Calculated properties

| Compound | Symmetry | System | experiment | Theory | Remark | Result |
|---|---|---|---|---|---|---|
| orthorhombic ZnSiN2 | Pna2_1 | - | - | RS-DDH | - | computed widest band gap in the vicinity of the Fermi level 5.255 eV; computed E_LUMO − E_HOMO 5.255 eV |
| Pt4S3Se5 | - | Bi substituting for Pt (site 4 of 4) in a sheet, 12.5% Bi | - | HSE06 hybrid DFT | doubtful: a hybrid seldom loses a moment, so this one has probably kept a false state from its start | computed widest band gap in the vicinity of the Fermi level 0.737 eV; computed E_LUMO − E_HOMO 0.000 eV; net μ_spin per cell 0.000 Bohr magnetons; maximum spin magnetic moment on a single atom 0.000 Bohr magnetons |
| HfZrSn2S8 | P2/m | neutral Sn vacancy (site 2 of 2), 24-atom cell | - | HSE06+D3(BJ) | - | computed widest band gap in the vicinity of the Fermi level 0.741 eV; computed E_LUMO − E_HOMO 0.741 eV; net μ_spin per cell 0.000 Bohr magnetons; maximum spin magnetic moment on a single atom 0.000 Bohr magnetons |
| Mg3BN3 | P4/mmm | nitrogen-site phosphorus (6-fold site), 1 in every 24 substituted | - | HISS | - | computed widest band gap in the vicinity of the Fermi level 1.314 eV; computed E_LUMO − E_HOMO 1.314 eV |
| CsLaTe2 (cesium lanthanum telluride) | R-3m | tellurium-site bismuth, 1 in every 14 substituted | - | r2SCAN meta-GGA | - | computed widest band gap in the vicinity of the Fermi level 1.076 eV; computed E_LUMO − E_HOMO 0.258 eV |
| KGaSe2 (potassium gallium selenide) | C2/c | - | - | DFT-LDA | - | computed widest band gap in the vicinity of the Fermi level 2.185 eV; computed E_LUMO − E_HOMO 2.185 eV |
| chalcopyrite CuGaS2 | - | - | band gap 2.33 eV | RS-DDH | - | computed widest band gap in the vicinity of the Fermi level 2.059 eV; computed E_LUMO − E_HOMO 2.059 eV |
| Al2O3 (aluminum oxide) | Cm | - | Al2O3 (phase not stated): band gap 8.7 eV | GW (G₀W₀@r²SCAN) | - | computed widest band gap in the vicinity of the Fermi level 7.393 eV; computed E_LUMO − E_HOMO 7.393 eV |
| Ga3BP4 | Amm2 | boron-site germanium, 1 in every 4 substituted | - | WC | - | computed widest band gap in the vicinity of the Fermi level 0.424 eV; computed E_LUMO − E_HOMO 0.000 eV |
| Mg3Nb6O11 | P-3m1 | - | - | HSE06 hybrid DFT | - | computed widest band gap in the vicinity of the Fermi level 1.253 eV; computed E_LUMO − E_HOMO 1.253 eV |
| Cs2Te3 (cesium telluride) | Immm | tellurium-site antimony (4-fold site), 1 in every 21 substituted | - | r²SCANh | doubtful: the cells may differ in a second way, such as a distortion that only some of them made, so their differences needn't come from the stated change | computed widest band gap in the vicinity of the Fermi level 1.003 eV; computed E_LUMO − E_HOMO 1.003 eV |
| BeCdSe2 (beryllium cadmium selenide) | Pna2_1 | selenium-site bismuth (site 1 of 2), 1 in every 16 substituted | - | r²SCAN+D3(BJ)-ATM | - | computed widest band gap in the vicinity of the Fermi level 1.122 eV; computed E_LUMO − E_HOMO 0.364 eV |
| K2MgH4Cr2O10 | P-1 | chromium-site vanadium, 1 in every 6 substituted | - | DD-r²SCANH | doubtful | computed widest band gap in the vicinity of the Fermi level 4.810 eV |
| CuAl3As2Se2 | P-4m2 | - | - | GW (G₀W₀@r²SCAN) | - | computed widest band gap in the vicinity of the Fermi level 1.579 eV; computed E_LUMO − E_HOMO 1.579 eV |
| ramsdellite-type TiO2 | - | - | TiO2 (anatase, I41/amd): band gap 3.23 eV | r²SCAN+D3(BJ)-ATM | - | computed widest band gap in the vicinity of the Fermi level 2.978 eV; computed E_LUMO − E_HOMO 2.978 eV |
| SnSi5C6 | Pmm2 | - | - | HSEsol | - | computed widest band gap in the vicinity of the Fermi level 1.593 eV; computed E_LUMO − E_HOMO 1.593 eV |
| MgCd6ZnSe8 (magnesium cadmium zinc selenide) | P-42m | neutral cadmium vacancy (site 1 of 3), supercell of 32 atoms | - | DFT (PBEsol) | - | computed widest band gap in the vicinity of the Fermi level 0.898 eV; computed E_LUMO − E_HOMO 0.000 eV |
| Na2BiSbTe4 | P2/m | neutral antisite antimony on the bismuth sublattice, supercell of 32 atoms | - | r²SCAN+D3(BJ)-ATM+SOC | - | computed widest band gap in the vicinity of the Fermi level 0.701 eV; computed E_LUMO − E_HOMO 0.701 eV |
| NaSr2RuO6 | P21/c | neutral Ru-on-Na antisite, 40-atom cell | - | B3LYP | - | computed widest band gap in the vicinity of the Fermi level 1.672 eV; computed E_LUMO − E_HOMO 1.672 eV; net μ_spin per cell 11 Bohr magnetons; maximum spin magnetic moment on a single atom 1.721 Bohr magnetons |
| Ba2ScAuO6 (barium scandium gold oxide) | Fm-3m | - | - | HISS | - | computed widest band gap in the vicinity of the Fermi level 4.097 eV; computed E_LUMO − E_HOMO 4.097 eV |
| CdZnSi2P4 | I-4 | zinc-site gallium, 1 in every 5 substituted | - | HSE06 hybrid DFT | - | computed widest band gap in the vicinity of the Fermi level 2.064 eV; computed E_LUMO − E_HOMO 0.000 eV |
| AlSb (aluminum antimonide) | F-43m | aluminum-site hafnium, 1 in every 27 substituted | undoped AlSb (zincblende, F-43m): band gap 1.6 eV (0 K) | DSH | - | computed widest band gap in the vicinity of the Fermi level 0.889 eV; net μ_spin per cell 1 Bohr magnetons; maximum spin magnetic moment on a single atom 0.505 Bohr magnetons |
| RbMnO2 | P-1 | neutral O vacancy (site 6 of 6), 24-atom cell | - | HSE06 hybrid DFT | not the ground state; doubtful: the run may have ended in a false, metastable or unconverged electronic or spin state | computed widest band gap in the vicinity of the Fermi level 1.513 eV; computed E_LUMO − E_HOMO 1.513 eV |
| SrAg2S2 (strontium silver sulfide) | Fddd | - | - | r2SCAN meta-GGA | - | computed widest band gap in the vicinity of the Fermi level 2.494 eV; computed E_LUMO − E_HOMO 2.494 eV |